Computed values

La2SnTe in C2/c | r²SCAN+rVV10 | shear modulus 29 GPa | Young's modulus 74 GPa
HfTi5C3 in C2/m | r²SCAN | shear modulus 80 GPa | Young's modulus 203 GPa
Fe3NiSi in R3m | r²SCAN | shear modulus 72 GPa | Young's modulus 192 GPa
Ni2GaGe3 in R3m | r²SCAN | shear modulus 45 GPa | Young's modulus 120 GPa
Ti6GaSb in Pm-3 | r²SCAN | shear modulus 57 GPa | Young's modulus 148 GPa
FeNi15Sb4 in P4/mmm | r²SCAN | shear modulus 72 GPa | Young's modulus 191 GPa
sarcopside ferrous orthophosphate in P21/c | r²SCAN+U | shear modulus 43 GPa | Young's modulus 113 GPa
purple plague (AuAl2) in Fm-3m | r²SCAN | shear modulus 43 GPa | Young's modulus 114 GPa
Sm2Au2Hg in P4/mbm | r²SCAN+rVV10 | shear modulus 27 GPa | Young's modulus 75 GPa
Fe7Ni in Im-3m | r²SCAN | shear modulus 91 GPa | Young's modulus 235 GPa
Hg3Sb2As4 in C2/c | r²SCAN+rVV10 | shear modulus 13 GPa | Young's modulus 34 GPa
Mo2Te3Se in P21/m | r²SCAN+rVV10 | shear modulus 30 GPa | Young's modulus 72 GPa
CaCuAs2O7 in P21/c | r²SCAN | shear modulus 34 GPa | Young's modulus 85 GPa
Hf2NbC3 in P-3m1 | r²SCAN+rVV10 | shear modulus 211 GPa | Young's modulus 504 GPa
GdTeBr in Pmmn | r²SCAN | shear modulus 9 GPa | Young's modulus 23 GPa
Sb2OF8 in C2/c | r²SCAN+rVV10 | shear modulus 17 GPa | Young's modulus 43 GPa
LiRhSi in P4/nmm | r²SCAN | shear modulus 38 GPa | Young's modulus 97 GPa
Cs2BaCl4 in I-42d | r²SCAN+rVV10 | shear modulus 10 GPa | Young's modulus 27 GPa
ScHf5N5 in C2/m | r²SCAN+rVV10 | shear modulus 146 GPa | Young's modulus 366 GPa
Sc2Mg2Hf in R-3m | r²SCAN | shear modulus 20 GPa | Young's modulus 54 GPa
Mg3WN4 in Pmn21 | r²SCAN+rVV10 | shear modulus 61 GPa | Young's modulus 158 GPa
MgAl2Se4 in I-4 | r²SCAN+rVV10 | shear modulus 21 GPa | Young's modulus 55 GPa
fluorite-type PtGa2 | r²SCAN | shear modulus 24 GPa | Young's modulus 69 GPa
PbBiNi2O6 in R3 | r²SCAN | shear modulus 62 GPa | Young's modulus 162 GPa
MgZnSn2As4 in I-4 | r²SCAN+rVV10 | shear modulus 29 GPa | Young's modulus 75 GPa
BaSi2O5 in C2/c | r²SCAN | shear modulus 35 GPa | Young's modulus 86 GPa
LiRh2Bi in Fm-3m | r²SCAN | shear modulus 24 GPa | Young's modulus 69 GPa
MnRuAs2 in P21/m | r²SCAN | shear modulus 65 GPa | Young's modulus 162 GPa
NpRu2Zn in P4/mmm | r²SCAN | shear modulus 61 GPa | Young's modulus 165 GPa
Ti16Sn3VO40 in P1 | r²SCAN | shear modulus 99 GPa | Young's modulus 252 GPa
FeB-type zirconium monosilicide | r²SCAN+rVV10 | shear modulus 101 GPa | Young's modulus 248 GPa
Ca2Bi2Se5 in Pnma | r²SCAN+rVV10 | shear modulus 11 GPa | Young's modulus 29 GPa